Calculated properties

TPSSh predicts that V2S5 (P21/m) (-0.5% biaxial strain in the (001) plane) has a theoretical smallest direct gap of 0.288 eV.
As measured, GaP0.5As0.5 (alloy, F-43m) has a smallest direct gap of 2.04 eV (polycrystal, 1e+17 carriers per cm³, 300 K, electroreflectance). HSE06 predicts that Ga2PAs (P3m1) has a theoretical smallest direct gap of 1.586 eV.